DFT results

Formula & Symmetry & Case & Theory & Remark & Substitutional energy [eV] \\
\hline
Cd1 S3 Zn2 & Cm, no. 8 & Ag-for-Cd substitution (site 2 of 2), 1 out of 6 & r²SCAN+D3(BJ)-ATM & - & 2.17 \\
Sc4C2SSe & P-6m2 & P substituting for C, 1 in 8 & r²SCAN+SOC & doubtful: it includes the strain energy of another functional's geometry & -1.23 \\